Calculated properties

crystal	space group	functional	result
LiBaMnO3	Cmcm	r²SCAN+U	site magnetic moment (max.) 3.22 μ_B; saturation magnetization 0.00 T; min(E_non-FM) − EFM -34 meV per magnetic atom
PdGa2S4	Imma	r²SCAN+rVV10	theoretical bandgap energy 0.00 eV
ZrGeTe3	Pnma	r²SCAN+D4	magnetic moment 0.00 μB per atom
CrGeNbO6	P42nm	r²SCAN+U	enthalpy of formation -2.45 eV atom⁻¹